Computed values

- (11-20) Al1 Ga1 P1 Sb1 surface (space group R3m), 8.3-Å-thick slab: PBE ionisation energy 5.0 eV
- TiSiO4 (space group Cmmm), (010) surface, 9.6 Å film: PBE theoretical band gap 0.6 eV
- (001) Bi1 Na1 O2 surface (space group C2/c), 4.8-Å-thick slab: PET-OMAD-S+D3(BJ) (machine-learned potential) surface energy per unit area 0.6 J m-2
- monoclinic HfO2: PW91 (remark: doubtful: it includes the strain energy of another functional's geometry) ΔHf -3.6 eV/atom [experimental value: formation enthalpy -1144.7 kJ/mol (monoclinic, 298 K)]
- O4 Se1 V1 (space group P21/c), neutral Se vacancy defect, relative to the pure elements, supercell of 48 atoms: r2SCAN ΔEf 0.9 eV
- (11-20) As1 Bi1 surface (space group R3m), 12.6-Å-thick slab: PBEsol (remark: doubtful: the gap is so narrow that the bands may be crossed or inverted) theoretical band gap 0.1 eV
- (101) Na4 S1 Se1 surface (space group P4/mmm), 3.8-Å-thick slab: AM05 ionisation energy 3.6 eV
- Cu, (111) film, with a thickness of about 8 Å: PBEsol a-axis lattice constant 2.522 Å, mean nearest-neighbour distance 2.512 Å, distance between the outermost atomic planes 6.144 Å
- Sn4Ge3 (space group C2/m), (110) surface, 8.0 Å film: SCAN (remark: doubtful: it includes the strain energy of another functional's geometry) surface energy per unit area 0.4 J m-2
- GaAl2P3 (space group Imm2), (010) surface, 5.8 Å film: PBE electron affinity (EA) 5.0 eV
- Ga1 Lu3 O6 (space group R-3): PBEsol average electron effective mass 0.39 m_0
- (11-20) Al2 Au1 Co1 Tl2 surface (space group R-3m), 6.3-Å-thick slab: PBEsol average DOS within approximately ±0.2 eV of the Fermi level 0.679 states/eV per atom
- Hf3 S1 Se5 (space group Cm), sheet, N = 2 layers: r2SCAN+D3(BJ)-ATM theoretical band gap 0.8 eV
- Zn3O2S (space group Imm2): PBE a-axis lattice constant 3.478 Å, b lattice parameter 10.43 Å, c-axis lattice parameter 4.831 Å, calculated density 4.929 g/cm^3, mean nearest-neighbour distance 2.062 Å, smallest interatomic separation 2.012 Å
- NaMnP (space group P4/nmm), S substituting for P, 25% S: PBE average DOS within approximately ±0.4 eV of the Fermi level 0.588 states/eV per atom, near-EF spin polarization -6.78 %, total magnetic moment per cell 6.468 Bohr magnetons, highest spin moment of any atom 1.681 Bohr magnetons
- hexagonal graphite (C), substitutional B (site 1 of 2), +3% (0001) epitaxial strain, dopant fraction 1/48: HSE03 theoretical energy separation between the highest filled and lowest empty states 0.000 eV
- Pb1 Se1 (space group Cmcm), sheet, N = 4 layers: HSE06@PBE ionisation energy 4.8 eV
- (111) L12 FeNi3 surface (space group Pm-3m), 6.0-Å-thick slab: PBEsol (remark: doubtful) near-EF spin polarization -54.43 %
- InGaSbAs (space group R3m), (11-20) surface, 8.8 Å film: r2SCAN surface energy per unit area 0.4 J m-2
- BiSbSeTe2 (space group Pm), sheet, 2 layers: PBE+D3(BJ) (remark: doubtful) electron affinity (EA) 4.4 eV
- P (space group Cmce), neutral vacancy, relative to the pure elements, supercell of 24 atoms: MACE-MPA-0 (machine-learned potential) (remark: doubtful: it includes the strain energy of another functional's geometry) ΔEf 1.0 eV
- (001) Al4 Cu1 surface (space group C2/m), 5.9-Å-thick slab: MACE-MPA-0 (machine-learned potential) surface energy per unit area 0.8 J m-2
- N3 P1 Ti1 (space group Amm2), neutral P vacancy defect, 30-atom supercell: PBE total magnetic moment per cell 1 Bohr magnetons, highest spin moment of any atom 0.349 Bohr magnetons
- Ga3AsSb2 (space group I-4m2), neutral Li interstitial, 30-atom cell, from the pure elements: PBE (remark: doubtful: it includes the strain energy of another functional's geometry) ΔEf -0.3 eV